Computed values

At the AFQMC level, ordered CaSe0.5Te0.5 (space group P-6m2) shows a cohesive energy of 4.003 eV/atom.
At the AFQMC level, AgAlSe2 (space group P-4m2) shows a cohesive energy of 3.639 eV/atom.
At the AFQMC level, PbB2Se4 (space group I422) shows a cohesive energy of 3.994 eV/atom.
According to AFQMC, CaAl2C2 (space group P-3m1) has a cohesive energy of 5.152 eV/atom.
According to AFQMC, SrO2 (strontium dioxide) (space group Cmcm) has a cohesive energy of 4.431 eV/atom.
Experimentally, MgO2 (Pa-3) has a cohesive energy of 303.6 kcal/mol (single crystal, atomization enthalpy at 298.15 K). At the AFQMC level, MgO2 (magnesium dioxide) (space group Cmcm) shows a cohesive energy of 4.012 eV/atom.
According to AFQMC, InSeI (indium selenide iodide) (space group C2/m) has a cohesive energy of 2.869 eV/atom.
According to AFQMC, CaC2 (space group P42/mnm) has a cohesive energy of 5.752 eV/atom.
According to AFQMC, ordered Cs0.5Na0.5H2N (space group Pm) has a cohesive energy of 2.980 eV/atom.
According to AFQMC, ordered AlSI0.5Br0.5 (space group P1) has a cohesive energy of 3.843 eV/atom.
At the AFQMC level, Na2HOCl (space group P2_1/m) shows a cohesive energy of 3.471 eV/atom.
According to AFQMC, BaO2 (barium dioxide) (space group Cmcm) has a cohesive energy of 4.467 eV/atom.